First-principles data

orthorhombic Co4 Mn1 Zn2 [Cmmm] by DFT-r2SCAN → interband ε2 (3 eV) 15, interband ε2 (5 eV) 7.0
monoclinic Bi2 Pa1 Rb2 S6 [C2/m] by DFT-HSE06 → calculated least direct gap 2.12 eV
Ba3Ce2O5Cl2 [I4/mmm] by r²SCAN+U shifted to the HSE06 gap → refractive index at long wavelengths 1.91, electronic permittivity 3.64, refractive index at 589 nm 1.99, birefringence at long wavelengths 0.020, birefringence at 589 nm 0.039, onset of direct absorption at 1 per μm 2.43 eV
triclinic Cu1 Np1 O8 Te2 [P-1] by DFT-HSE06 → calculated band gap 2.8 eV
tetragonal Fe4 Rh3 [I4/mmm] by DFT-r2SCAN → plasma frequency 5.43 eV, rms Fermi velocity 5.11 ×10⁵ m/s, resistivity times mean free path 10.8 ×10⁻¹⁶ Ω m², lowest plasma frequency 4.79 eV, highest plasma frequency 5.72 eV, resistivity times mean free path along best axis 8.85 ×10⁻¹⁶ Ω m²
Y3RhIr2InSn2 [Amm2] by DFT-r2SCAN → bulk modulus 121 GPa
α-ThSi2 by DFT-r2SCAN (remark: metallic, and in good metals electrons carry most of the heat) → bulk over shear modulus 2.47, longitudinal sound speed 4.69 km/s, transverse sound speed 2.41 km/s, mean sound speed 2.70 km/s, Debye temperature 293 K, minimum lattice thermal conductivity 0.71 W/(m K)
cubic Fe4 Rh1 Ta1 [F-43m] by DFT-r2SCAN → net magnetic moment 1.6 μB per atom
tetragonal H5 Rb3 Zn1 [I4/mcm] by DFT-r2SCAN → bulk modulus 16 GPa
Li5WBr8 [Cmmm] by r²SCAN+U → energy above hull 0.0 meV/atom, density 4.29 g/cm³
triclinic Lu2 O16 Rb2 Te6 [P-1] by DFT-r2SCAN → electrons per atom (filled shells, Rb 4p) 6.0, band centre from the valence band top (filled shells, Rb 4p) -8.74 eV, electrons per atom (filled shells, Lu 5d) 1.2, band centre from the valence band top (filled shells, Lu 5d) -3.06 eV, electrons per atom (filled shells, Lu 4f) 14, band centre from the valence band top (filled shells, Lu 4f) -1.67 eV
hexagonal Al12 Pd7 Y2 [P-6] by DFT-r2SCAN → interband ε2 (3 eV) 14, interband ε2 (5 eV) 6.8
MgIn6WO12 [P-1] by r²SCAN+U → mean electron effective mass 0.28 electron masses
orthorhombic Ga1 La1 Ni1 [Pnma] by DFT-r2SCAN → colour CIELAB (L*) 78, colour CIELAB (a*) -1, colour CIELAB (b*) 0.00, colour CIELAB (C*) 1
tetragonal In1 Nb2 Rh2 Sb1 [I-42d] by DFT-r2SCAN → bulk over shear modulus 2.48, longitudinal sound speed 5.37 km/s, transverse sound speed 2.75 km/s, mean sound speed 3.08 km/s, Debye temperature 341 K, minimum lattice thermal conductivity 0.83 W/(m K)
V3Zn3C [Fd-3m] by DFT-r2SCAN → unscreened plasma energy of free electrons 1.43 eV, lowest plasmon 16.72 eV, sunlight absorbed by an opaque piece 43 %, daylight through a 10 nm film 25 %, mean interband ε2 from 800 to 2500 nm 44